At the r2SCAN level, the tetragonal SnGaPt₄(101) surface in P4/mmm, tetragonal (10.2 Å thick film) shows a mean distance to the nearest neighbour of 2.521 Å, a distance between the film's outermost nuclei of 8.289 Å and a shortest distance between two atoms of 2.444 Å. At the r2SCAN level, the (001) surface of PtN2 in Pa-3 (4.8 Å film) shows a mean distance to the nearest neighbour of 1.511 Å and a shortest distance between two atoms of 1.257 Å. According to PBEsol, a (001) film of Hf2CoNi6 (about 12 Å thick (on the ordered crystal's own axes), with Pd for the outermost Ni) has a mean distance to the nearest neighbour of 2.486 Å, a height between the outermost atoms of 10.45 Å and a distance from a replaced site to the nearest atom of the rest of the film of 2.613 Å. According to r2SCAN, the hexagonal VTaB₄(112̄0) surface in P6/mmm, hexagonal (9.1 Å thick film) has a mean distance to the nearest neighbour of 1.941 Å, a distance between the film's outermost nuclei of 7.633 Å and a shortest distance between two atoms of 1.719 Å. At the PBEsol level, the tetragonal NdSF(001) surface in P4/nmm, tetragonal (6.8 Å thick film) shows a mean distance to the nearest neighbour of 2.625 Å, a distance between the film's outermost nuclei of 4.922 Å and a shortest distance between two atoms of 2.489 Å. According to r2SCAN, the tetragonal Al₅NiPd₄(110) surface in P4/mmm, tetragonal (8.5 Å thick film) has a mean distance to the nearest neighbour of 2.533 Å, a distance between the film's outermost nuclei of 6.499 Å and a shortest distance between two atoms of 2.367 Å. At the r2SCAN level, the monoclinic TiHf₂N₃(100) surface in P2₁/m, monoclinic (5.4 Å thick film) shows a mean distance to the nearest neighbour of 2.010 Å, a distance between the film's outermost nuclei of 4.107 Å and a shortest distance between two atoms of 1.909 Å. According to HSE06, the orthorhombic PdK₂S₂(010) surface in Cmc2₁, orthorhombic (17.2 Å thick film) has a mean distance to the nearest neighbour of 2.654 Å, a distance between the film's outermost nuclei of 16.17 Å and a shortest distance between two atoms of 2.360 Å.